YAlGeO$_5$ (space group Pbam, orthorhombic), substitutional nitrogen on the oxygen site (N$_{\mathrm{O}}$) (next to 2 Ge), on 1 of 20 sublattice sites
functional: r²SCAN+D3(BJ)
theoretical max. energy gap near E$_F$: 3.668 eV
theoretical energy gap between occupied and unoccupied states: 0.843 eV

HfGeO$_4$ (space group C2/c, monoclinic), substitutional indium on the hafnium site (In$_{\mathrm{Hf}}$), on 1 of 4 sublattice sites
functional: HSE06
remark: doubtful: a hybrid seldom loses a moment, so this one has probably kept a false state from its start
theoretical max. energy gap near E$_F$: 5.338 eV
theoretical energy gap between occupied and unoccupied states: 0.000 eV
net spin magnetic moment per cell: 0.000 μ_B
largest local magnetic moment (spin contribution): 0.000 μ_B

orthorhombic perovskite BaTiO$_3$, substitutional rubidium on the barium site (Rb$_{\mathrm{Ba}}$), on 1 of 8 sublattice sites
functional: PBEsol
theoretical max. energy gap near E$_F$: 2.217 eV
theoretical energy gap between occupied and unoccupied states: 0.000 eV
measured: undoped BaTiO3 (perovskite, P4mm): band gap 3.3 eV (approximate)

GeS, sheet
functional: HSE06
theoretical max. energy gap near E$_F$: 3.269 eV
theoretical energy gap between occupied and unoccupied states: 3.269 eV